## gaseous [(GaH3)2]⁺, doublet, in loosely held pieces, cation of: gallium trihydride dimer
ωB97X-D3(BJ) results
min. signed Hirshfeld charge on one Ga atom: 0.47 e
most positive Ga net atomic charge by Hirshfeld partitioning: 0.56 e
min. signed Hirshfeld charge on one H atom: -0.04 e
most positive H net atomic charge by Hirshfeld partitioning: 0.07 e
lowest Hirshfeld spin population on a single Ga atom: 0.37
highest gallium atomic spin population (Hirshfeld): 0.38